Simulation summary

At the DFT-r2SCAN level, AlNi<sub>3</sub>Mg<sub>2</sub> (R-3m) shows a L* value of 81, a CIELAB a* of 4, a color parameter b* of 8 and a chroma (C*<sub>ab</sub>) of 9.